Compound	Symmetry	Theory	DD-r2SCANH minimum direct gap minus fundamental gap [eV]
In₄Ba₅Te₄S₇	Imm2	DD-r2SCANH with spin-orbit coupling	0.01